DFT results

With r2SCAN, we obtain for CsAu$_4$Ga$_4$ (I4/m, no. 87) a G of 30 GPa and an elastic modulus (E) of 79 GPa.
With r2SCAN, we obtain for Sc$_4$Hf$_3$O$_{12}$ (P$\bar{1}$, no. 2) a G of 82 GPa and an elastic modulus (E) of 217 GPa.
With r2SCAN+rVV10, we obtain for Tl$_4$BaTe$_7$ (C2, no. 5) a G of 9 GPa and an elastic modulus (E) of 24 GPa.
Calculations on Y$_3$Au$_3$Sb$_4$ (I$\bar{4}$3d, no. 220) with r2SCAN+rVV10 yield a G of 45 GPa and an elastic modulus (E) of 117 GPa.
Calculations on CdBe$_3$Se$_4$ (Pmn2$_1$, no. 31) with r2SCAN+rVV10 yield a G of 39 GPa and an elastic modulus (E) of 99 GPa.
With r2SCAN, we obtain for Ta$_3$MoTc$_3$ (Cmmm, no. 65) a G of 138 GPa and an elastic modulus (E) of 355 GPa.
With r2SCAN+rVV10, we obtain for BiInTe$_2$ (R$\bar{3}$m, no. 166) a G of 24 GPa and an elastic modulus (E) of 60 GPa.
With r2SCAN+U, we obtain for MnGe(BO3)2 (R-3) a G of 86 GPa and an elastic modulus (E) of 220 GPa.
With r2SCAN, we obtain for ZnGeO$_3$ ilmenite a G of 63 GPa and an elastic modulus (E) of 169 GPa.
Calculations on Mo3CH2 (Immm) with r2SCAN yield a G of 172 GPa and an elastic modulus (E) of 429 GPa.
Calculations on PbRe$_2$O$_8$ (P$\bar{3}$, no. 147) with r2SCAN yield a G of 11 GPa and an elastic modulus (E) of 27 GPa.
With r2SCAN, we obtain for ScNb$_3$O$_6$ (R32, no. 155) a G of 98 GPa and an elastic modulus (E) of 249 GPa.
Calculations on Ba$_3$Ta$_4$O$_{12}$ (Im$\bar{3}$m, no. 229) with r2SCAN yield a G of 121 GPa and an elastic modulus (E) of 302 GPa.
Calculations on SrMn(CO$_3$)$_2$ (P$\bar{1}$, no. 2) with r2SCAN+U yield a G of 32 GPa and an elastic modulus (E) of 85 GPa.
Calculations on Ca$_5$VO$_6$ (C2/m, no. 12) with r2SCAN+U yield a G of 85 GPa and an elastic modulus (E) of 208 GPa.
With r2SCAN, we obtain for BaLaLuTiO$_6$ (Pc, no. 7) a G of 77 GPa and an elastic modulus (E) of 200 GPa.